α-cristobalite SiO2(101) with 4.9 single silanols per nm², reaction O-WCl4* + H2S → O-WCl3(SH)* + HCl (co-reactant's ligand exchange; following O-H* + WCl5 → O-WCl4* + HCl; the grafted W is bonded to one O and one OH of the surface), 1.63 nm² cell / transition-state theory on rev-vdW-DF2//r2SCAN+rVV10 (remark: r2SCAN+rVV10 missed its lab check on barriers; the products lie above the transition state; the saddle may be that of another motion) / log10 of the rate in s⁻¹ per unoccupied site for gas-phase reactant at 1 Torr crossing the barrier at 100 °C: 3.0 / log10 of the rate in s⁻¹ per unoccupied site for gas-phase reactant at 1 Torr crossing the barrier at 200 °C: 2.9 / log10 of the rate in s⁻¹ per unoccupied site for gas-phase reactant at 1 Torr crossing the barrier at 300 °C: 2.9 / log10 of the rate in s⁻¹ per unoccupied site for gas-phase reactant at 1 Torr crossing the barrier at 400 °C: 2.9 / log10 k (s⁻¹) for barrier crossing from the adsorbed state, 100 °C: 3.5 / log10 k (s⁻¹) for barrier crossing from the adsorbed state, 200 °C: 5.5
β-phase Si3N4(0001) at coverages of 6.0 NH2 nm⁻² and 6.0 NH nm⁻², reaction N-Si(SiCl3)Cl2* + NH2 → N-Si(SiCl3)Cl(NH2)* + Cl (ligand's substitution by a radical; following N-H* + Si2Cl6 → N-Si(SiCl3)Cl2* + HCl; the grafted Si is bonded to one NH of the surface; SiCl3 = trichlorosilyl), cell area 1.50 nm² / transition-state theory on rev-vdW-DF2//r2SCAN+rVV10 (remark: not checked against measurements; a barrierless path may exist) / log10 of the gas-surface reaction rate per available site (s⁻¹) at a reactant partial pressure of 1 Torr and 400 °C: 0.5 / log10 of the forward rate constant in s⁻¹ from the reactant state at 100 °C: 6.7 / log10 of the forward rate constant in s⁻¹ from the reactant state at 200 °C: 7.7 / log10 of the forward rate constant in s⁻¹ from the reactant state at 300 °C: 8.3
3C-SiC(001) 2×1 covered by H, reaction NH2(g) + H* → NH3(g) (abstraction by a radical) at a surface Si atom, 1.52 nm² supercell / transition-state theory on RPBE//r2SCAN+rVV10 (remark: r2SCAN+rVV10 missed its lab check on barriers; a higher saddle may lie on the way) / log10 of the rate in s⁻¹ per unoccupied site for gas-phase reactant at 1 Torr crossing the barrier at 1100 °C: 3.8 / log10 of the rate in s⁻¹ per unoccupied site for gas-phase reactant at 1 Torr crossing the barrier at 1350 °C: 3.9 / log10 of the rate in s⁻¹ per unoccupied site for gas-phase reactant at 1 Torr crossing the barrier at 1600 °C: 4.1